Calculated properties

B2GP-PLYP-D3(BJ)//ωB97X-D3(BJ) gives gas-phase negative ion formation via e⁻ + TiOF2 → TiF2 + O⁻ (remark: not checked against measurements) a thermochemical threshold energy at 0 K of 5.56 eV. PBE0-D3(BJ)//ωB97X-D3(BJ) predicts that gas-phase negative ion formation via e⁻ + IrOF2 → IrF2 + O⁻ (remark: not checked against measurements; includes a large, rough spin-orbit shift) has a thermochemical threshold energy at 0 K of 2.74 eV. r2SCAN-D4//ωB97X-D3(BJ) predicts that the gas-phase EI fragmentation pathway MgH(OH) + e⁻ → Mg(OH) + H⁺ + 2e⁻ (remark: not checked against measurements) has a thermochemical threshold energy at 0 K of 16.44 eV. PBE0-D3(BJ)//ωB97X-D3(BJ) predicts that the gas-phase ion-pair formation e⁻ + NiF(OH) → NiF⁺ + OH⁻ + e⁻ (remark: not checked against measurements) has a thermochemical threshold energy at 0 K of 11.68 eV. B2GP-PLYP-D3(BJ)//ωB97X-D3(BJ) predicts that the gas-phase dissociative ionization e⁻ + Ru(chd)(CO) → Ru(CO) + chd⁺ + 2 e⁻ (chd: 1,3-cyclohexadiene) (remark: not checked against measurements) has a thermochemical threshold energy at 0 K of 10.97 eV. B2GP-PLYP-D3(BJ)//ωB97X-D3(BJ) gives the gas-phase dissociative ionization e⁻ + Htfac → CF3C(OH)CHCO⁺ + CH3 + 2 e⁻ (parent molecule: trifluoroacetylacetone (enol)) (remark: this method's mean absolute error is over its lab check's limit) a thermochemical threshold energy at 0 K of 10.62 eV. B2GP-PLYP-D3(BJ)//ωB97X-D3(BJ) predicts that the gas-phase dissociative electron attachment e⁻ + acac → CH3C(O)CHCO⁻ + CH3 (parent molecule: the neutral radical of the acetylacetonato ligand) (remark: not checked against measurements) has a thermochemical threshold energy at 0 K of 0.34 eV. PBE0-D3(BJ)//ωB97X-D3(BJ) predicts that the fragmentation of an isolated Mo(C6H6)(CO)2 molecule into Mo(C6H6)(CO)⁻ and CO upon electron attachment (remark: not checked against measurements) has a thermochemical threshold energy at 0 K of 1.47 eV. r2SCAN-D4//ωB97X-D3(BJ) gives the NH2⁻ + MoCl3 fragmentation channel in DEA to gaseous MoCl3(NH2) (remark: not checked against measurements) a thermochemical threshold energy at 0 K of 2.59 eV. ωB97M-V//ωB97X-D3(BJ) predicts that the gas-phase electron-impact dissociative ionization e + RhO2 → RhO⁺ + O + 2e (remark: not checked against measurements; unsure, as CCSD(T) disagrees) has a thermochemical threshold energy at 0 K of 12.33 eV. r2SCAN-D4//ωB97X-D3(BJ) gives the gas-phase dissociative ionization e⁻ + InMe2(nPr) → InMe2⁺ + nPr + 2 e⁻ (remark: not checked against measurements) a thermochemical threshold energy at 0 K of 8.12 eV. PBE0-D3(BJ)//ωB97X-D3(BJ) predicts that the gas-phase ion-pair formation e⁻ + FeI(CO) → Fe(CO)⁺ + I⁻ + e⁻ (remark: not checked against measurements) has a thermochemical threshold energy at 0 K of 7.42 eV. ωB97M-V//ωB97X-D3(BJ) predicts that the gas-phase electron-impact dissociative ionization e + MoClBr4 → MoClBr3⁺ + Br + 2e (remark: not checked against measurements) has a thermochemical threshold energy at 0 K of 9.68 eV. ωB97M-V//ωB97X-D3(BJ) predicts that the gas-phase dissociative electron attachment e⁻ + BMe2Et → BMe2 + C2H5⁻ (remark: not checked against measurements) has a thermochemical threshold energy at 0 K of 4.56 eV. ωB97M-V//ωB97X-D3(BJ) predicts that the gas-phase dissociative electron attachment e⁻ + ZnEt(tBu) → ZnEt⁻ + tBu (remark: not checked against measurements) has a thermochemical threshold energy at 0 K of 1.70 eV. ωB97M-V//ωB97X-D3(BJ) predicts that the gas-phase dissociative electron attachment e⁻ + ZrBr4 → ZrBr3⁻ + Br (remark: not checked against measurements; a ground state's spin is unsure) has a thermochemical threshold energy at 0 K of 2.51 eV. B2GP-PLYP-D3(BJ)//ωB97X-D3(BJ) gives the gas-phase dissociative ionization e⁻ + ZnCl2(NCMe) → ZnCl(NCMe) + Cl⁺ + 2 e⁻ (NCMe: acetonitrile) (remark: not checked against measurements) a thermochemical threshold energy at 0 K of 17.45 eV. CCSD(T)//ωB97X-D3(BJ) predicts that the gas-phase ion-pair process e⁻ + WF2(OH) → WF2⁺ + OH⁻ + e⁻ (remark: not checked against measurements; a ground state's spin is unsure) has a thermochemical threshold energy at 0 K of 11.06 eV. B2GP-PLYP-D3(BJ)//ωB97X-D3(BJ) gives the gas-phase ion-pair dissociation e⁻ + IrH(PF3) → Ir(PF3)⁺ + H⁻ + e⁻ (remark: not checked against measurements; includes a large, rough spin-orbit shift) a thermochemical threshold energy at 0 K of 10.65 eV. CCSD(T)//ωB97X-D3(BJ) predicts that the gas-phase ion-pair dissociation e⁻ + GeFCl → GeF⁺ + Cl⁻ + e⁻ (remark: not checked against measurements) has a thermochemical threshold energy at 0 K of 8.16 eV. r2SCAN-D4//ωB97X-D3(BJ) predicts that the gas-phase dissociative electron attachment e⁻ + PClBr2 → PClBr + Br⁻ (remark: not checked against measurements) has a thermochemical threshold energy at 0 K of -0.73 eV. CCSD(T)//ωB97X-D3(BJ) gives gas-phase negative ion formation via e⁻ + MoClBr4 → MoClBr3 + Br⁻ (remark: not checked against measurements; some of this molecule's thresholds have a large triples correction) a thermochemical threshold energy at 0 K of -2.01 eV. PBE0-D3(BJ)//ωB97X-D3(BJ) gives the gas-phase dissociative electron attachment e⁻ + C2H5I → CH3CHI + H⁻ (parent molecule: iodoethane) (remark: not checked against measurements) a thermochemical threshold energy at 0 K of 3.42 eV. B2GP-PLYP-D3(BJ)//ωB97X-D3(BJ) predicts that the gas-phase dissociative electron attachment e⁻ + GeOF2 → GeF2 + O⁻ (remark: not checked against measurements) has a thermochemical threshold energy at 0 K of 1.57 eV.